DFT results

C7NH3Se (space group P1) was studied in PET-OMat-S+D3(BJ) (machine-learned potential), where its bulk modulus K equals 32 GPa.
When AgInSe2 (I-42d) is measured, the bulk modulus is 42 GPa (chalcopyrite). chalcopyrite AgInSe2 (space group I-42d) was studied in DFT-PBEsol, where its bulk modulus K equals 54 GPa.
Experiment gives SnTe (Fm-3m) a bulk modulus of 42 GPa (NaCl type, mean cation polyhedral modulus, equals crystal's by symmetry). Within DFT-PBEsol, rock-salt SnTe (space group Fm-3m) is found to have a bulk modulus K of 47 GPa.
monoclinic AgGaP2S6 (space group C2) was studied in PET-OMat-S+D3(BJ) (machine-learned potential), where its bulk modulus K equals 31 GPa.
Sc5In3N8 (space group P4mm) was studied in DFT-PBEsol, where its bulk modulus K equals 199 GPa.
rhombohedral Sc4HfAl2 (space group R-3m) was studied in PET-OMAD-S (machine-learned potential), where its bulk modulus K equals 73 GPa.
tetragonal La2Ag4AlCdIn2 (space group P4mm) was studied in MACE-MPA-0 (machine-learned potential), where its bulk modulus K equals 60 GPa.
Within EAM (force field), monoclinic Pd2Ag5 (space group C2/c) is found to have a bulk modulus K of 112 GPa.
Within MEAM (force field), rhombohedral FeCo4 (space group R-3m) is found to have a bulk modulus K of 210 GPa.
tetragonal MnPd2Au (space group P4/mmm) was studied in DFT-r2SCAN, where its bulk modulus K equals 157 GPa.
Within DFT-r2SCAN, orthorhombic K2CuSb (space group Cmcm) is found to have a bulk modulus K of 20 GPa.
monoclinic Cu4TiGeSe6 (space group Cm) was studied in SevenNet-0 (machine-learned potential), where its bulk modulus K equals 56 GPa.
orthorhombic CaPtAuAl2 (space group Fmm2) was studied in DFT-r2SCAN, where its bulk modulus K equals 96 GPa.
Within optB88-vdW, tetragonal RbK2OCl (space group P4/mbm) is found to have a bulk modulus K of 23 GPa.
La2Ti2O7 (space group C2/m) was studied in DFT-PBEsol, where its bulk modulus K equals 94 GPa.
Within PET-OMAD-S+D3(BJ) (machine-learned potential), Ge2PtS2Te2 (space group C2/m) (remark: doubtful: it relaxed to a cell whose proportions differ from the given one's by over 8%) is found to have a bulk modulus K of 49 GPa.